DFT results

LiGeNO (space group Pmmn) / GGA-PBEsol (remark: without LO-TO splitting) / maximum zone-center phonon frequency (no LO-TO splitting): 737 1/cm
TaIr2Ni (space group P4/mmm) / r²SCAN (remark: without LO-TO splitting) / maximum zone-center phonon frequency (no LO-TO splitting): 219 1/cm
SrZrAu2 (space group P4/mmm), lattice parameters set to SrZrPd2 values / HSE (remark: without LO-TO splitting) / maximum zone-center phonon frequency (no LO-TO splitting): 166 1/cm
Ca2MnTeO6 (space group Fm-3m) / r²SCAN (remark: not the ground state; without LO-TO splitting) / maximum zone-center phonon frequency (no LO-TO splitting): 747 1/cm
InAl2N3 (space group I-4m2), (001) plane strained biaxially by +0.5% / GGA-PBEsol (remark: without LO-TO splitting) / maximum zone-center phonon frequency (no LO-TO splitting): 709 1/cm
CdAs2PbO6 (space group R3) / GGA-PBEsol (remark: without LO-TO splitting) / maximum zone-center phonon frequency (no LO-TO splitting): 721 1/cm
La2Rh4NiPdB2 (space group I4/mmm), +1.5% uniaxial strain along [001] / r²SCAN (remark: without LO-TO splitting) / maximum zone-center phonon frequency (no LO-TO splitting): 589 1/cm
NbPtCu4 (space group F-43m) / GGA-PBEsol (remark: without LO-TO splitting) / maximum zone-center phonon frequency (no LO-TO splitting): 387 1/cm
Ti3AlC (space group Pm-3m) / LDA (remark: without LO-TO splitting) / maximum zone-center phonon frequency (no LO-TO splitting): 729 1/cm
In2AlN3 (space group P-3m1), (0001) plane strained biaxially by +1.6% / GGA-PBEsol (remark: without LO-TO splitting) / maximum zone-center phonon frequency (no LO-TO splitting): 584 1/cm
MoW3 (space group Immm), lattice parameters set to TaW3 values / SevenNet-l3i5 (machine-learned potential) (remark: without LO-TO splitting) / maximum zone-center phonon frequency (no LO-TO splitting): 208 1/cm
Ga4PAs3 (space group Amm2) / GGA-PBEsol (remark: without LO-TO splitting) / maximum zone-center phonon frequency (no LO-TO splitting): 340 1/cm
AgGaGeSe4 (space group I-4) / GGA-PBEsol (remark: without LO-TO splitting) / maximum zone-center phonon frequency (no LO-TO splitting): 273 1/cm
YBiO2I2 (space group P4mm), (001)-plane biaxial strain: +3%, cell clamped out of plane / MACE-MPA-0+D3(BJ) (machine-learned potential) (remark: without LO-TO splitting) / maximum zone-center phonon frequency (no LO-TO splitting): 451 1/cm
Sn3S4Se2 (space group C2/m), [010] axis strained uniaxially by -4.5% / rVV10 (remark: without LO-TO splitting) / maximum zone-center phonon frequency (no LO-TO splitting): 307 1/cm
MgYAlGe2 (space group P3m1) / HSE (remark: without LO-TO splitting) / maximum zone-center phonon frequency (no LO-TO splitting): 303 1/cm